Simulation summary

| formula | symmetry | theory | result |
|---|---|---|---|
| Ca2Pd4Ge3Bi | P-4m2 | r2SCAN | hyperbolic window width 0.11 eV; average interband dielectric loss factor ε″ over the 800–2500 nm band 40 |
| Ca₂InSn | Fm3̄m, cubic | r2SCAN | n(Sn 5p) per atom summed over filled states 3.5; occupied Sn 5p band center relative to the Fermi level -2.03 eV |
| C₁₄H₁₃Cl₂NO₂S | P1̄, triclinic | r2SCAN+rVV10 | n(C 2p) per atom summed over filled states 2.8; centroid of the occupied C 2p PDOS (E_VBM = 0) -4.57 eV; n(H 1s) per atom summed over filled states 0.6; centroid of the occupied H 1s PDOS (E_VBM = 0) -5.24 eV; n(O 2p) per atom summed over filled states 4.8; centroid of the occupied O 2p PDOS (E_VBM = 0) -3.60 eV |
| Li₄CrO₅ | C2/c, monoclinic | r2SCAN shifted to the HSE06 gap | computed energy difference ΔE (absorption onset minus band gap) 0.10 eV; photon energy at which the direct absorption coefficient reaches 10 μm⁻¹ 2.79 eV; α at 589 nm (direct transitions only) 0.00 per μm; ideal PCE at 0.5 μm absorber thickness (direct transitions only) 9.1 % |
| Ti₅Sb₃P | P6₃/mcm, hexagonal | r2SCAN | closest Ti–P contact distance 2.47 angstrom; first-neighbor distance r(Ti–Ti) 2.79 angstrom; closest Ti–Sb contact distance 2.83 angstrom |
| CuSi2P3 | Cc | r2SCAN | average QTAIM charge of Cu 0.27 e; average QTAIM charge of Si 2.06 e; average QTAIM charge of P -1.46 e |
| Zr₂RhAu | Amm2, orthorhombic | r2SCAN | V/N 19.3 Å³ per atom |
| LaAgAl₂Si | Imm2, orthorhombic | r2SCAN | n(La 5d) per atom summed over filled states 2.3; occupied La 5d band center relative to the Fermi level -2.74 eV; n(La 4f) per atom summed over filled states 0.2; occupied La 4f band center relative to the Fermi level -2.01 eV; n(Ag 4d) per atom summed over filled states 9.7; occupied Ag 4d band center relative to the Fermi level -6.05 eV |
| Ta2WO6 | P42/mnm | HSE06 | computed minimum direct energy gap 1.25 eV |
| Zr₄MoAl₃ | P4/mmm, tetragonal | r2SCAN | interband contribution to ε2 at 3 eV 20; interband contribution to ε2 at 5 eV 7.1 |
| Cs₃ThU₃Se₈ | R3̄m, rhombohedral | r2SCAN+rVV10 | magnitude of ms(U) with SOC 2.50 μ_B |
| YPSe₃S | P1̄, triclinic | r2SCAN + spin-orbit coupling | magnitude of the valence-band spin splitting 0.00 meV; linear-in-k valence-band spin-splitting parameter 0.00 eV Å; spin-orbit-induced spin splitting in the conduction band 0.00 meV; CB spin-splitting coefficient α 0.00 eV Å |
| Ba₂MnS₃ | Pnma, orthorhombic | r2SCAN | site-averaged Mn spin moment (incl. induced contributions) 4.92 μ_B |
| Rb2PtPo2 | Immm | HSE06 | computed minimum direct energy gap 1.85 eV; computed Eg^SOC 0.42 eV; computed smallest direct gap including spin–orbit coupling (SOC) 1.30 eV |
| Zr₃O | P6₃22, hexagonal | r2SCAN | n(Zr 4d) per atom summed over filled states 2.9; occupied Zr 4d band center relative to the Fermi level -1.61 eV; n(O 2p) per atom summed over filled states 4.8; occupied O 2p band center relative to the Fermi level -7.01 eV |
| Y₆Bi₂TeSe₃ | C2/m, monoclinic | r2SCAN+rVV10 | reflectance (λ = 450 nm) 31 %; reflectance (λ = 550 nm) 28 %; reflectance (λ = 633 nm) 30 %; reflectance (λ = 650 nm) 31 % |
| CaHfF₆ | Cmme, orthorhombic | r2SCAN | electron effective mass 8.70 m₀ |
| Tb₅S₇ | C2/m, monoclinic | r2SCAN | L* (CIELAB colour) 46; a* 0.00; b* coordinate in CIELAB colour space -9; C* 9 |
| KLa₂NbO₆ | C2/m, monoclinic | r2SCAN | bulk elastic modulus 99 GPa |
| ordered Mg₀.₅Zn₂.₅Pt | Immm, orthorhombic | r2SCAN | optical dielectric constant (real part, 633 nm) -12; ε″(633 nm) 14 |
| Hf₃SiO₈ | I4̄2m, tetragonal | HSE06 | computed minimum direct energy gap 6.57 eV; computed Eg^SOC 6.31 eV; computed smallest direct gap including spin–orbit coupling (SOC) 6.53 eV |
| K2FeNpO6 | Fm-3m | r2SCAN+U | distance to the convex hull 44 meV per atom; density 5.83 g/cm3; DFT+SOC formation energy -2.387 eV per atom |
| Ti₃VIr₂ | P3̄m1, trigonal | r2SCAN | heat of formation -0.80 eV per atom |
| Rb₂PtF₆ | P3̄m1, trigonal | r2SCAN | average QTAIM charge of Rb 0.93 e; average QTAIM charge of Pt 2.00 e; average QTAIM charge of F -0.64 e |